At the HSE06 level, YAg3Ge (space group P4mm) shows a volume of 21 Å³ per atom.
At the r²SCAN level, Zn2GeSiN4 (space group I-42m) shows a density of 5.573 g/cm³, a mean distance to the nearest neighbour of 1.839 Å, a lattice constant a of 4.309 Å, a lattice constant c of 9.227 Å and a mean distance from the N site to its 4 nearest neighbours of 1.916 Å.
At the r²SCAN level, Ga2AlSb3 (space group P31m) shows an energy of formation of -0.2 eV per atom.
According to MVS, Ga2S2BrI (space group No. 25) (remark: doubtful) has a hole mass (harmonic mean over directions) of 0.508 m_e.
At the PBEsol level, Cs3LiMoWO8 (space group No. 156) shows an energy of formation of -2.2 eV per atom.
According to LDA, Pt3C (space group No. 167) (remark: doubtful: it includes the strain energy of another functional's geometry) has an energy of formation of 0.4 eV per atom.
According to HSE06, Cs2TiSe3 (space group No. 63) ((010) in-plane biaxial strain of -2%) has a longest distance from Se to its first shell of neighbours of 2.510 Å and a strain normal to the (010) plane of 1.603 %.
At the HSE06 level, TaVSi2SbP (space group P4mm) shows a volume of 16 Å³ per atom.
At the HSE06 level, BaPdHgGa (space group R3m) shows an energy of formation of -0.6 eV per atom.
At the EAM (force field) level, Ta2AgPdAl2 (space group No. 12) (remark: doubtful: it relaxed to a cell whose proportions differ from the given one's by over 8%) shows a shear modulus (Hill average) of 40.12 GPa, a Young's modulus (Hill average) of 110.1 GPa, a Poisson's ratio (Hill average) of 0.372, a longitudinal speed of sound in a polycrystal of 4.395 km/s, a transverse speed of sound in a polycrystal of 1.982 km/s and an elastic Debye temperature of 258.4 K.
At the r²SCAN level, SrPbS2O8 (space group P-3m1) shows an energy of formation of -1.9 eV per atom.
According to vdW-DF2, Cs2K2NaLi3Te4 (space group No. 42) has an energy of formation of -1.1 eV per atom.
At the HSE06 level, Ca2CuSi (space group No. 225) shows a volume of 23 Å³ per atom.
According to HSE06, Co6ZnGaSi4 (space group No. 191) (remark: doubtful: the cells may be in different spin or electronic states, so their differences needn't come from the stated change) has an energy of formation of -0.2 eV per atom.
According to r²SCAN, HfMo2SiC4 (space group No. 156) has a volume of 13 Å³ per atom.
At the HISS level, Mg2Cu3As (space group No. 166) shows a volume of 15 Å³ per atom.
According to MACE-MPA-0 (machine-learned potential), RbNaTiO3 (space group No. 63) has a volume of 16 Å³ per atom.
According to AM05, SeO2 (space group No. 43) has a calculated smallest direct gap of 3.244 eV.
At the HSE12s level, fluorite-type PtAl2 (space group No. 225) (remark: without LO-TO splitting) shows a top optical phonon of 297 cm⁻¹.
According to HSE06, ScHf2NbO8 (space group No. 82) has a calculated band gap of 4.9 eV.
At the TASK level, CaWSe2O2 (space group No. 80) shows a calculated band gap of 1.0 eV.
According to PET-MAD-S 1.6 (machine-learned potential), CaMg2S3 (space group No. 71) has a shear modulus (Hill average) of 47.18 GPa, a Young's modulus (Hill average) of 115.8 GPa, a Poisson's ratio (Hill average) of 0.228, a longitudinal speed of sound in a polycrystal of 7.140 km/s, a transverse speed of sound in a polycrystal of 4.239 km/s and an elastic Debye temperature of 519.4 K.
At the r²SCAN level, ordered Cd0.2Zn0.8O (space group No. 160) shows a mean electron mass of 0.14 electron masses.
According to LDA, Sr2Sc (space group I4/mmm) has a mean Fermi velocity of 1.288 10⁵ m/s, a shear modulus (Hill average) of 13.52 GPa, a Young's modulus (Hill average) of 34.28 GPa, an elastic constant C11 of 39.14 GPa, an elastic constant C12 of 15.25 GPa and an elastic constant C13 of 21.17 GPa.